formula & system & method & remark & result \\
\hline
m-HfO2 (010) slab in vacuum (P21/c, 5 cation layers) & nothing adsorbed on either face & HSE06 on r²SCAN+rVV10 geometries & this method missed its lab check; the k-mesh can miss a band edge & ionisation energy I from bulk Ev (mean of top and bottom faces) 8.99 eV \\
(101)-oriented alpha-cristobalite SiO2 with 4.9 Q3 Si-OH surface sites per nm² & band of the scissor of SiH2 bonded to Cl and O (one mode per cell) at the reacting site after the step O-SiMe3* + SiH2Cl2 → O-SiH2Cl* + SiMe3Cl (earlier: SiMe3(NMe2) binds at O-H and loses NMe2 as HNMe2), in-plane cell area of 1.6 nm² & PBEsol & not checked against measurements; the product may have lower forms & IR intensity per cell with the field normal to the surface 83 km/mol \\
amorphous InGaZnO_x (In/Ga/Zn molar ratio 1/1/4) & Zn atom (bonded to 4 O; 3.90 Å from the defect) at an O vacancy holding one H (charge +1; as H on metal; the missing O was bonded to 2 Ga and 2 Zn; nearest metals Ga at 1.8 Å, Ga at 1.9 Å, Zn at 2.5 Å, Zn at 2.7 Å and Zn at 3.3 Å) & LAK on r²SCAN geometries & such values missed their lab check; a learned potential made the glass; includes a lasting rearrangement of the glass & nuclear quadrupole coupling constant C_Q of ⁶⁷Zn -10.8 MHz \\
gas-phase dissociation Co(iPr-amd)2⁻ → Co(iPr-amd)⁻ + iPr-amd & iPr-amd: N,N'-diisopropylacetamidinato & ωB97M-V//ωB97X-D3(BJ) & not checked against measurements; the double hybrid and the other functionals disagree; a ground state's spin is unsure; the ion is at best metastable & dissociation energy at 0 K 3.72 eV \\